First-principles data

ordered Ge0.5Si0.5O2 (space group Cmmm, orthorhombic), at 1.5 GPa
functional: DFT (PBEsol)
longest Si bond length in the first coordination shell: 1.797 Å
volume change: -0.575 %

Hf2N2O (space group C2/c, monoclinic)
functional: DFT (PBEsol)
calculated minimum direct band gap: 2.032 eV

Ga3Se2S, nanosheet
functional: SevenNet-0 (machine-learned potential)
enthalpy of formation: -0.62 eV/atom

ordered Zr0.5Ti0.5Si (space group Cmmm, orthorhombic)
functional: PET-OMAD-S (machine-learned potential)
remark: without LO-TO splitting
highest phonon wavenumber at q = 0 (without LO–TO splitting): 358 cm-1

GeAs2STe3 (space group R3m)
functional: DFT-LDA
enthalpy of formation: -0.07 eV/atom

AsTaO4 (space group Cmmm, orthorhombic)
functional: MACE-MPA-0+D3(BJ) (machine-learned potential)
atomic volume: 12.3 A^3/atom

Ti2FeS4 (space group C2/m, monoclinic)
functional: AM05
DOS within ~0.2 eV of EF: 0.545 states/eV per atom

AuP2SbSe6 (space group C2, monoclinic)
functional: r2SCAN+D3(BJ)
mean distance between the gold site and the 6 closest atoms: 2.922 Å

alpha-HGaO2 (space group Pnma, orthorhombic), +1.5% uniaxial strain along [010], other dimensions held
functional: HSE06@PBE
calculated minimum direct band gap: 5.173 eV
experiment: HGaO2 (α, Pnma): optical gap = 5.27 eV (direct allowed transition, sol-gel dip-coated film on quartz, UV-VIS absorption)

Co8Ba3B6 (space group Fmmm, orthorhombic)
functional: DFT (PBE)
length of lattice vector a: 5.361 Å
b lattice parameter: 9.862 Å
lattice parameter c: 16.22 Å

Sn3La5 (space group P63/mcm, hexagonal), on the lattice of Th5Sn3
functional: DFT (PBEsol)
calculated bandgap: 0.00 eV

AlBN2 (space group P-6m2, hexagonal)
functional: MACE-MPA-0+D3(BJ) (machine-learned potential)
atomic volume: 11.3 A^3/atom